First-principles data

Calculations on Na3ScCl6 (R-3) with MACE-MPA-0 (machine-learned potential) yield a volume of 26.0 Å³ per atom.